We ran GGA-PBEsol on rhombohedral Li₂Co₃SbO₈ (R-3m, no. 166) and found that its calculated minimum direct band gap is 0.724 eV.
When FeNiBi2 (Cmmm) is calculated with GGA-PBEsol, the calculated energy band gap is 0.00 eV.